{"compound": "SrH2", "space_group": "Fm-3m", "system": "(111) surface, 10.2 Å film", "method": "PBEsol", "electron affinity [eV]": 2.7}
{"compound": "Ge2SiN4", "space_group": "P2_1/m, #11", "system": "(010) facet, 6.0 Å film", "method": "PBE", "electron affinity [eV]": 4.8}
{"compound": "Ca4CTeI2", "space_group": "C2/m, #12", "system": "(010) facet, 10.4 Å film", "method": "PBEsol", "electron affinity [eV]": 1.8}
{"compound": "LaYO3", "space_group": "P3m1, #156", "system": "(11-20) facet, 3.8 Å film", "method": "PBE0@PBE", "electron affinity [eV]": 0.9}
{"compound": "AlN", "space_group": "F-43m, #216", "system": "(110) facet, 6.2 Å film", "experimental value": "AlN (P63mc): electron affinity = 1.9 eV", "method": "HSE06@PBE", "electron affinity [eV]": 2.9}
{"compound": "ordered Sb2S1.5Te1.5", "system": "free-standing 2D crystal", "method": "HSE06@PBE", "remark": "doubtful", "electron affinity [eV]": 4.0}
{"compound": "Ge3SSeTe", "space_group": "Cm, #8", "system": "(010) facet, 8.0 Å film", "method": "HSE06@PBE", "electron affinity [eV]": 4.0}
{"compound": "ordered Na0.5Li0.5S", "space_group": "C2/m, #12", "system": "(010) facet, 11.4 Å film", "method": "r2SCAN", "electron affinity [eV]": 3.5}
{"compound": "InGaAlP3", "space_group": "P3m1, #156", "system": "(11-20) facet, 8.0 Å film", "method": "revPBE", "electron affinity [eV]": 3.9}
{"compound": "As3P", "space_group": "R-3m, #166", "system": "(10-11) facet, 5.4 Å film", "method": "SCAN", "electron affinity [eV]": 4.0}
{"compound": "ordered Mg0.5Zn0.5O", "system": "(110)-oriented film, about 8 Å thick ({100} on the underlying cubic axes), with Sn for the outermost Zn", "method": "PBE", "electron affinity [eV]": 2.6}
{"compound": "SnPbS2", "system": "(110)-oriented film, about 12 Å thick ({100} on the underlying cubic axes), with Mg for the outermost Pb", "method": "HSE06@PBE", "electron affinity [eV]": 3.0}
{"compound": "CdI2-type MgI2", "space_group": "P-3m1, #164", "system": "free-standing 2D crystal, 4 layers", "method": "LDA", "electron affinity [eV]": 3.0}
{"compound": "rock-salt PbSe", "space_group": "Fm-3m", "system": "(001) surface, 12.2 Å film", "experimental value": "PbSe (Fm-3m): electron affinity = 4.2 eV", "method": "PW91", "electron affinity [eV]": 3.5}
{"compound": "Mg2PCl", "space_group": "P3m1, #156", "system": "(11-20) facet, 9.9 Å film", "method": "HSE06@PBE", "electron affinity [eV]": 3.3}
{"compound": "wurtzite CuCl", "space_group": "P63mc", "system": "(10-10) surface, 9.9 Å film", "method": "PBEsol", "remark": "doubtful: the cells may differ in a second way, such as a distortion that only some of them made, so their differences needn't come from the stated change", "electron affinity [eV]": 4.0}
{"compound": "tetragonal ZrO2", "system": "(100) facet, 9.0 Å film", "experimental value": "ZrO2 (phase not stated): electron affinity = 2.4 eV", "method": "HSE06@PBE", "electron affinity [eV]": 1.4}
{"compound": "alpha-quartz SiO2", "space_group": "P3221", "system": "(0001) surface, 12.7 Å film", "experimental value": "SiO2 (amorphous): electron affinity = 0.9 eV (298 K)", "method": "PBEsol", "electron affinity [eV]": 4.6}
{"compound": "Bi2Sb2Se3Te3", "space_group": "C2/m, #12", "system": "free-standing 2D crystal, 2 layers", "method": "HSE06", "electron affinity [eV]": 4.6}
{"compound": "HfPtS4", "space_group": "P2/m", "system": "sheet, 1 layer", "method": "LDA", "remark": "doubtful: the cell's symmetry or starting geometry may have kept it from a lower structure", "electron affinity [eV]": 5.5}
{"compound": "FeBr3", "space_group": "R-3, #148", "system": "free-standing 2D crystal, 1 layer", "method": "PBE", "electron affinity [eV]": 6.2}
{"compound": "SrTaNO2", "space_group": "Pmc2_1, #26", "system": "(010) facet, 11.5 Å film", "method": "r2SCAN", "electron affinity [eV]": 3.4}
{"compound": "hexagonal-diamond Ge", "space_group": "P63/mmc", "system": "(11-20) surface, 8.0 Å film, hydrogen-capped", "method": "PBEsol", "electron affinity [eV]": 3.3}
{"compound": "YAlN2", "space_group": "P3m1, #156", "system": "(11-20) facet, 6.9 Å film", "method": "PBE0@PBE", "electron affinity [eV]": 1.5}
{"compound": "VReSeS3", "system": "free-standing 2D crystal", "method": "HSE06", "remark": "doubtful", "electron affinity [eV]": 4.2}
{"compound": "cubic AlP", "system": "(110) facet, 11.6 Å film", "method": "PBE", "electron affinity [eV]": 4.4}
{"compound": "ScGaAl2N4", "space_group": "P4mm, #99", "system": "(110) facet, 8.6 Å film", "method": "PBE", "electron affinity [eV]": 3.0}
{"compound": "SnGeSb4Se8", "space_group": "Cm, #8", "system": "free-standing 2D crystal, 1 layer", "method": "HSE06@PBE", "remark": "doubtful: the step to a band edge, which was taken from another method's bands, may not hold here", "electron affinity [eV]": 5.2}
{"compound": "NaCrSe2", "space_group": "R-3m", "system": "(11-20) surface, 7.6 Å film", "method": "HSEsol", "electron affinity [eV]": 4.1}
{"compound": "zinc-blende HfC", "space_group": "F-43m", "system": "(110) surface, 3.5 Å film", "method": "PBEsol", "electron affinity [eV]": 3.2}
{"compound": "GaAlB2N4", "space_group": "P3m1", "system": "(11-20) surface, 5.8 Å film", "method": "HSE06@PBE", "electron affinity [eV]": 2.7}
{"compound": "ZnPS3", "space_group": "C2/m, #12", "system": "free-standing 2D crystal, 1 layer", "method": "PBEsol+D3", "electron affinity [eV]": 3.7}